First-principles data

crystal & space group & theory & result \\
\hline
Au2TiAl & Fm-3m & r2SCAN & density of electronic states at ε_F 0.45 per eV per atom \\
In4GaI5 & I4/m & r2SCAN+rVV10 & In 5s orbital occupancy per atom 1.9; barycentre of the filled part of the In 5s band referenced to the valence band edge E_v -3.45 eV; In 5p orbital occupancy per atom 1.0; Ga 4s orbital occupancy per atom 2.0; barycentre of the filled part of the Ga 4s band referenced to the valence band edge E_v -4.33 eV; Ga 4p orbital occupancy per atom 1.1 \\